## ZnIn2SnP4 (I-42m)
DFT-HSE06 results
calculated band gap: 1.46 eV